First-principles data

Calculations on ordered Ta1.25Nb0.75N3 (Pm, #6) with PET-OMAD-S (machine-learned potential) (remark: doubtful: the cells may differ in a second way, such as a distortion that only some of them made, so their differences needn't come from the stated change) yield a ΔH_mix relative to Ta2N3 (Pnma) and Nb2N3 (Pnma) of -2.004 meV atom⁻¹.